Calculated properties

Q: What does WC give for the VWGe2Si2 (010) surface [#65] (8.0 Å film) (remark: doubtful: it includes the strain energy of another functional's geometry)?
A: The surface energy γ is 1.9 J m-2.

Q: What does PBE give for the NaCl-type strontium sulfide (110) surface (10.7 Å film)?
A: The surface energy γ is 0.8 J m-2.

Q: What does PBE+D3(BJ) give for the SnGeO4 (100) surface [#65] (6.5 Å film) (remark: doubtful: it includes the strain energy of another functional's geometry)?
A: The surface energy γ is 1.1 J m-2.

Task: estimate the PBEsol result for the (11-20) surface of CsRbH2 [R-3m] (4.3 Å film).
Answer: surface energy γ 0.2 J m-2

Q: What does LDA give for the (11-20) surface of MoP [P-6m2] (9.6 Å film)?
A: The surface energy γ is 2.9 J m-2.

Q: What does MACE-MPA-0 (machine-learned potential) give for the PtPb4 (001) surface [#68] (10.0 Å film)?
A: The surface energy γ is 0.5 J m-2.

Task: estimate the PET-OMat-S (machine-learned potential) result for the (110) surface of MnPtSb [F-43m] (11.0 Å film).
Answer: surface energy γ 1.0 J m-2

Task: estimate the PET-OMat-S (machine-learned potential) result for the wurtzite aluminum arsenide (10-10) surface [#186] (14.0 Å film).
Answer: surface energy γ 0.6 J m-2

Task: estimate the PBE result for the titanium monosilicide (110) surface [#225] (8.9 Å film) (remark: doubtful: it includes the strain energy of another functional's geometry).
Answer: surface energy γ 2.0 J m-2

Q: What does MACE-MPA-0 (machine-learned potential) give for the (10-10) surface of wurtzite InAs [P63mc] (15.1 Å film)?
A: The surface energy γ is 0.4 J m-2.
Measurements on InAs (F-43m) find a surface energy of 0.43 J/m² (single crystal, (110) face, indentation).

Task: estimate the PBE result for the CsCNO (001) surface [#62] (11.2 Å film) (remark: doubtful: it includes the strain energy of another functional's geometry).
Answer: surface energy γ 0.1 J m-2

Q: What does PBEsol give for the body-centered cubic strontium (001) surface (11.7 Å film)?
A: The surface energy γ is 0.4 J m-2.

Task: estimate the PBE result for the tantalum pentoxide (010) surface [#65] (13.0 Å film) (remark: doubtful: it includes the strain energy of another functional's geometry).
Answer: surface energy γ 0.6 J m-2

Task: estimate the PET-MAD-S 1.6 (machine-learned potential) result for the fcc scandium (111) surface (5.4 Å film).
Answer: surface energy γ 1.3 J m-2

Task: estimate the PET-OMat-S (machine-learned potential) result for the dinickel boride (101) surface [#140] (8.0 Å film).
Answer: surface energy γ 2.3 J m-2

Task: estimate the PET-OMat-S+D3(BJ) (machine-learned potential) result for the (100) surface of ZnO [P42/mnm] (11.1 Å film).
Answer: surface energy γ 0.8 J m-2